Computed values

Ir(C2H4)2 adsorbed on Ir(211) by rev-vdW-DF2 → net QTAIM charge on the adsorbate -0.01 e, work function change upon adsorption at one adsorbate per 1.09 nm² -0.72 eV, highest unscaled harmonic adsorbate frequency ω_max 3096 1/cm
CH3C(CH2)O_ads on molybdenum (110) by rev-vdW-DF2 → net QTAIM charge on the adsorbate -1.03 e, work function change upon adsorption at one adsorbate per 1.12 nm² -0.45 eV, highest unscaled harmonic adsorbate frequency ω_max 3025 1/cm
Mo2N(001) slab (β phase, Mo/N termination) with COOH adsorbed by rev-vdW-DF2 → net QTAIM charge on the adsorbate -0.83 e, work function change upon adsorption at one adsorbate per 1.08 nm² -0.02 eV, highest unscaled harmonic adsorbate frequency ω_max 3470 1/cm
InMe3 adsorbed on amorphous HfO2 with 6.7 F per nm², adsorbed without dissociation, 0.84/nm² by r²SCAN+rVV10 (remark: one small patch, and a learned potential made the glass; the surface is metastable, as it has a lower form) → net atoms-in-molecules (Bader) charge on the adsorbate 0.05 e, adsorption-induced change in vacuum level, ΔE_vac -0.30 eV
trifluoroacetylacetone (enol) adsorbed on Si(100)-(2×1), with one OH and one H on each dimer, and every OH on the same side of the row, coverage 0.85 per nm², intact by r²SCAN+rVV10 (remark: at best metastable, as a reacted form is lower in r2SCAN+rVV10) → net atoms-in-molecules (Bader) charge on the adsorbate -0.01 e, adsorption-induced change in vacuum level, ΔE_vac -0.23 eV
adsorbed SiH3SiH on Si-terminated NbSi2(10-12) by rev-vdW-DF2 → net QTAIM charge on the adsorbate -0.63 e, work function change upon adsorption at one adsorbate per 1.53 nm² -0.25 eV, highest unscaled harmonic adsorbate frequency ω_max 2131 1/cm
O2 adsorbed on TiN(111), with a full layer of O in the places of the next N, coverage 1.08 per nm², intact by r²SCAN+rVV10 (remark: an idealized termination; at best metastable, as a reacted form is lower in r2SCAN+rVV10; a bond of the surface opens) → net atoms-in-molecules (Bader) charge on the adsorbate -0.93 e, adsorbate-induced work function change 0.52 eV, size of the Hirshfeld-partitioned spin moment on the adsorbed species 0.00 μB
AlCl3 adsorbed on bare W(110), coverage 0.88 per nm², intact by r²SCAN+rVV10 (remark: at best metastable, as a reacted form is lower in r2SCAN+rVV10) → net atoms-in-molecules (Bader) charge on the adsorbate -0.32 e, adsorbate-induced work function change 0.29 eV
SiH3(NMe2) adsorbed on bare monoclinic ZrO2(-111), adsorbed without dissociation, 0.75/nm² by r²SCAN+rVV10 → net atoms-in-molecules (Bader) charge on the adsorbate 0.20 e, adsorption-induced change in vacuum level, ΔE_vac -0.13 eV
NiCp2 adsorbed on bare anatase TiO2(101), adsorbed without dissociation, 0.86/nm² by r²SCAN+rVV10 (remark: the gap nearly closes, so it's sensitive to the cell and method) → net atoms-in-molecules (Bader) charge on the adsorbate 0.12 e, adsorption-induced change in vacuum level, ΔE_vac -0.82 eV, size of the Hirshfeld-partitioned spin moment on the adsorbed species 1.89 μB
AlMe2Cl adsorbed on fluorinated bixbyite Y2O3(111), with 3.1 bridging F per nm², adsorbed without dissociation, 0.52/nm² by r²SCAN+rVV10 → net atoms-in-molecules (Bader) charge on the adsorbate 0.02 e, adsorption-induced change in vacuum level, ΔE_vac 0.38 eV
CH2C/t-WSi2(112) (Si-terminated) by rev-vdW-DF2 (remark: the surface itself rearranges) → net QTAIM charge on the adsorbate -1.63 e, work function change upon adsorption at one adsorbate per 1.24 nm² -0.25 eV, highest unscaled harmonic adsorbate frequency ω_max 3062 1/cm
cyclo[CH(O)CHCHCHCHCHCHCH] adsorbed on Cu(111) by rev-vdW-DF2 → net QTAIM charge on the adsorbate -0.97 e, work function change upon adsorption at one adsorbate per 0.9 nm² -0.91 eV, highest unscaled harmonic adsorbate frequency ω_max 3054 1/cm
BuPO3H2 adsorbed on bare RuO2(110), adsorbed without dissociation, 0.85/nm² by r²SCAN+rVV10 (remark: the slab's magnetism is unchecked; the slab's magnetism is probably much exaggerated; at best metastable, as a reacted form is lower in r2SCAN+rVV10) → net atoms-in-molecules (Bader) charge on the adsorbate 0.17 e, adsorbate-induced work function change -0.77 eV, size of the Hirshfeld-partitioned spin moment on the adsorbed species 0.01 μB
fluorine adatom on boron-precovered ruthenium (0001) (23.6 × 10¹⁴ B atoms/cm²), surface cell area 1.02 nm² by rev-vdW-DF2 (remark: the surface itself rearranges; the layer rearranges into a lower form than its reference; the search may have missed a lower arrangement of the layer) → net QTAIM charge on the adsorbate -0.83 e, change in work function due to adsorption 0.18 eV, highest unscaled harmonic adsorbate frequency ω_max 716 1/cm
adsorbed N(CH3)2 on Si-terminated Mo3Si(110) by rev-vdW-DF2 → net QTAIM charge on the adsorbate -0.69 e, work function change upon adsorption at one adsorbate per 1.35 nm² -0.45 eV, highest unscaled harmonic adsorbate frequency ω_max 3018 1/cm
Co(cyclo[C(CHCH3)CHCHCHCH]) adsorbed on Si-terminated CoSi2(111) by rev-vdW-DF2 → net QTAIM charge on the adsorbate -0.45 e, work function change upon adsorption at one adsorbate per 1.12 nm² -1.04 eV, highest unscaled harmonic adsorbate frequency ω_max 3148 1/cm
Zn(C2H5)2 on bare Co(0001), adsorbed without dissociation, 0.68/nm² by r²SCAN+rVV10 (remark: at best metastable, as a reacted form is lower in r2SCAN+rVV10) → net atoms-in-molecules (Bader) charge on the adsorbate -0.06 e, adsorbate-induced work function change -0.41 eV, size of the Hirshfeld-partitioned spin moment on the adsorbed species 0.03 μB
In(acac)3 adsorbed on α-cristobalite SiO2(101) with 4.9 single silanols per nm², adsorbed without dissociation, 0.61/nm² by r²SCAN+rVV10 → net atoms-in-molecules (Bader) charge on the adsorbate 0.08 e, adsorption-induced change in vacuum level, ΔE_vac -0.80 eV
Cu(dmap) adsorbed on Al-terminated θ-CuAl2(001), dmap: 1-dimethylamino-2-propoxide by rev-vdW-DF2 → net QTAIM charge on the adsorbate -1.43 e, work function change upon adsorption at one adsorbate per 1.46 nm² -1.09 eV, highest unscaled harmonic adsorbate frequency ω_max 3047 1/cm
AlMe3 adsorbed on hydroxylated α-Al2O3(0001), with 15.3 bridging OH per nm², adsorbed without dissociation, 0.73/nm² by r²SCAN+rVV10 → net atoms-in-molecules (Bader) charge on the adsorbate 0.05 e, adsorption-induced change in vacuum level, ΔE_vac 0.74 eV
HfCl4 adsorbed on bare Ge(111), with adatoms and rest atoms (2×2), adsorbed without dissociation, 0.60/nm² by r²SCAN+rVV10 → net atoms-in-molecules (Bader) charge on the adsorbate -0.21 e, adsorption-induced change in vacuum level, ΔE_vac 0.73 eV
SiHI adsorbed on the Si-terminated TiSi(210) surface (b < c < a) by rev-vdW-DF2 → net QTAIM charge on the adsorbate -0.58 e, work function change upon adsorption at one adsorbate per 0.97 nm² 0.10 eV, highest unscaled harmonic adsorbate frequency ω_max 1630 1/cm
CCC adsorbed on δ-Ni2Si(100) (b < a < c setting) with Ni termination by rev-vdW-DF2 → net QTAIM charge on the adsorbate -1.72 e, work function change upon adsorption at one adsorbate per 1.05 nm² 0.21 eV, highest unscaled harmonic adsorbate frequency ω_max 1559 1/cm
CHCHCHCC adsorbed on Ni/Si-terminated NiSi(111) by rev-vdW-DF2 → net QTAIM charge on the adsorbate -2.86 e, work function change upon adsorption at one adsorbate per 1.16 nm² -0.43 eV, highest unscaled harmonic adsorbate frequency ω_max 3056 1/cm
SiBr2Cl adsorbed on the (131) surface of C54-phase TiSi2 with mixed Si/Ti termination (lattice parameters a < b < c) by rev-vdW-DF2 → net QTAIM charge on the adsorbate -0.80 e, work function change upon adsorption at one adsorbate per 1.11 nm² 0.49 eV, highest unscaled harmonic adsorbate frequency ω_max 492 1/cm
CH2CH2OH on CO/Rh(111) at a precoverage of 9.9 CO/nm², surface cell area 1.01 nm² by rev-vdW-DF2 → net QTAIM charge on the adsorbate 0.11 e, change in work function due to adsorption -0.42 eV, highest unscaled harmonic adsorbate frequency ω_max 3425 1/cm
adsorbed Ta(NH)Br4 on ε-TaN(10-11) (N termination) by rev-vdW-DF2 → net QTAIM charge on the adsorbate -1.24 e, work function change upon adsorption at one adsorbate per 1.12 nm² 0.72 eV, highest unscaled harmonic adsorbate frequency ω_max 3309 1/cm
adsorbed SiHCH2CHCH2 on Si-terminated NiSi2(111) by rev-vdW-DF2 → net QTAIM charge on the adsorbate -0.89 e, work function change upon adsorption at one adsorbate per 1.15 nm² -0.46 eV, highest unscaled harmonic adsorbate frequency ω_max 2972 1/cm
CH3NC(CH3)NC adsorbed on the Al/Ni-terminated NiAl(110) surface by rev-vdW-DF2 → net QTAIM charge on the adsorbate -1.51 e, work function change upon adsorption at one adsorbate per 0.94 nm² -0.82 eV, highest unscaled harmonic adsorbate frequency ω_max 3063 1/cm
atom of chlorine adsorbed on the GaN(10-10) slab with a single NH2 bound to each uppermost Ga and a single H bound to each uppermost N, 1.01 adsorbates per nm² by r²SCAN+rVV10 → net atoms-in-molecules (Bader) charge on the adsorbate -0.79 e, adsorption-induced change in vacuum level, ΔE_vac 0.76 eV, size of the Hirshfeld-partitioned spin moment on the adsorbed species 0.00 μB
Ru(CH3C(CH)C(CH2)CH3) adsorbed on Ru/Si-terminated CsCl-type RuSi(110) by rev-vdW-DF2 → net QTAIM charge on the adsorbate -0.33 e, work function change upon adsorption at one adsorbate per 0.97 nm² -1.04 eV, highest unscaled harmonic adsorbate frequency ω_max 3112 1/cm